{"compound": "surface obtained by adding 1.6 HCl units per nm² to clean Ge(100) with p(2×2) dimer buckling", "system": "recoil ejection of Cl from the surface, outermost Cl coordinated to 1 Ge of the surface, one run after a 4.036 eV kick straight out along the normal, lateral cell area 1.28 nm², 0 K", "method": "r2SCAN molecular dynamics", "atomic-sphere magnetic moment of the Cl at t = 13.11 fs [μ_B]": 0.00, "atomic-sphere magnetic moment of the Cl at t = 24.1 fs [μ_B]": 0.00, "atomic-sphere magnetic moment of the Cl at t = 41.7 fs [μ_B]": 0.00, "atomic-sphere magnetic moment of the Cl at t = 61.5 fs [μ_B]": 0.36, "atomic-sphere magnetic moment of the Cl at t = 85.7 fs [μ_B]": 0.42}